| crystal | space group | system | theory | remark | result |
|---|---|---|---|---|---|
| indium gallium aluminum oxide InGaAl2O6 | R3 | neutral lithium interstitial defect (Li(i)), relative to the pure elements, supercell of 40 atoms | SCAN | doubtful: it includes the strain energy of another functional's geometry | E_form 1.32 eV |
| rhombohedral In2O3(0001) surface | - | t_film = 7.4 Å | PBE+D3(BJ) | doubtful: it includes the strain energy of another functional's geometry | E_surf 1.32 J/m2 |
| Mg3SbBi | P3m1 | substitutional lithium on the magnesium site (Li(Mg)) (next to 3 Bi and 3 Sb), -0.8% (0001) epitaxial strain, dopant fraction 1/18 | PBEsol | - | unit cell dimension a 4.566 Å; lattice parameter c 7.268 Å; average of the 6 shortest interatomic distances from the doping site 3.100 Å; per-atom volume change ΔV/V0 -0.304 % |
| lead tin oxide PbSn3O4 | Amm2 | 2D form, 1L | PBE+D3(BJ) | - | energy of cleavage 0.53 J/m2 |
| BiTaN2S | P-6m2 | substitutional silicon on the bismuth site (Si(Bi)), 1 in every 6 substituted | r2SCAN | - | ΔE_sub -3.42 eV |
| hafnium titanium silicide HfTi7Si8 | Fmmm | - | SCAN | - | mean density of states in a window of roughly ±0.4 eV centred on EF 0.545 states/eV per atom |
| indium gallium nitride InGa2N3 | I-4m2 | (001) biaxial strain ε∥ = +2%, ordered-cell indexing | mBJ | - | calculated largest energy gap near the Fermi level 1.773 eV; calculated energy gap between occupied and unoccupied states 1.773 eV |
| zirconium nitride ZrN | P6_3/mmc | - | PBE | - | unit cell dimension a 3.194 Å; lattice parameter c 5.495 Å |
| face-centered cubic Sn | - | neutral hydrogen interstitial defect (H(i)), supercell of 27 atoms | PBE | - | mean density of states in a window of roughly ±0.4 eV centred on EF 0.548 states/eV per atom |
| In2B4N3P3 | Cm | - | PBEsol | - | average nearest-neighbor distance around In (CN = 2) 2.169 Å |
| potassium indium arsenide K6InAs3 | P2_1/m | - | PET-OMat-S (machine-learned potential) | - | formation energy per atom -0.41 eV/atom |
| 1T-TiSe2 | P-3m1 | 2D form, 1L | SevenNet-0 (machine-learned potential) | doubtful: it includes the strain energy of another functional's geometry | formation energy per atom -1.14 eV/atom |
| Ga2AsSb | - | (11-20) film, about 8 Å thick ({110} on the underlying cubic axes) | LDA | - | ionization potential 4.94 eV |
| Hf2Zr2P4ICl3 | - | 2D form | WC | doubtful: it includes the strain energy of another functional's geometry | mixing energy relative to isostructural HfZrP2Cl2 and HfZrP2I2 sheets 0.698 meV/atom |
| rock-salt LuBi | Fm-3m | (001) surface, 15.3 Å film | LDA | doubtful: it includes the strain energy of another functional's geometry | E_surf 0.68 J/m2 |
| tantalum germanide TaGe2 | - | film, in (0001) orientation,, around 9 angstroms thick, outermost tantalum swapped out for vanadium | PBEsol | - | spin polarization P close to the Fermi level 5.41 %; maximum local spin moment 1.411 Bohr magnetons |
| MoTiC2 | P-6m2 | (11-20) surface, 5.4 Å film | PBEsol | doubtful: the cells may differ in a second way, such as a distortion that only some of them made, so their differences needn't come from the stated change | geometric slab thickness excluding atomic radii 4.153 Å |
| molybdenum cobalt silicide MoCoSi | F-43m | (110) surface, t_film = 3.9 Å | r2SCAN | - | calculated band gap 0.00 eV |
| intermetallic Ni2Cu5(100) surface | C2/m | t_film = 4.0 Å | PBE | - | average nearest-neighbour interatomic distance 2.436 Å; geometric slab thickness excluding atomic radii 3.115 Å; closest atom–atom distance 2.348 Å |
| TaSiC2 | P3m1 | - | LDA | - | mean density of states in a window of roughly ±0.2 eV centred on EF 0.508 states/eV per atom; mean carrier speed at the Fermi energy 3.250 10⁵ m/s |
| Sn2Ge2Te5Se3 | - | sheet | r2SCAN+D3(BJ) | - | mean density of states in a window of roughly ±0.4 eV centred on EF 0.392 states/eV per atom |
| indium gallium selenide In5GaSe6 | Cm | - | r2SCAN+D3(BJ) | - | electron effective mass m* 0.12 m_e |
| Si8Ge7C | Pm | - | PBE | - | average nearest-neighbor distance around Ge (CN = 4) 2.413 Å; average nearest-neighbor distance around C (CN = 4) 2.122 Å |
| rock-salt LuSe(110) surface | Fm-3m | t_film = 8.0 Å | PBE | - | mean density of states in a window of roughly ±0.2 eV centred on EF 0.562 states/eV per atom |